Calculated properties

Compound & Symmetry & Method & Result \\
\hline
Cm₂Ti₂O₅S₂ & #139 & r2SCAN shifted to the HSE06 gap & calculated excess of the optical onset over the energy gap 0.86 eV; absorption threshold for vertical transitions at α = 10 μm⁻¹ 3.60 eV; direct absorption coefficient at 589 nm 0.032 per μm; limiting efficiency of a 0.5-micrometre-thick solar cell based on the direct absorption spectrum 6.4 % \\
AlTi₆Sb₂ & #189 & DFT-r2SCAN & unscreened free-electron (Drude) plasma energy 1.47 eV; smallest principal Drude plasma energy ħω_p 1.08 eV; energy of the lowest-lying plasmon 17.27 eV; absorptance averaged over the solar spectrum in the opaque limit 45 %; VLT (10 nm film) 28 %; spectral extent of optical hyperbolicity 0.00 eV \\